Calculated properties

WC gives the (010) surface of Nb2WMo (Cmmm) (9.1 Å film) a density of states N(E) averaged over approximately EF ± 0.2 eV of 0.923 states/eV per atom.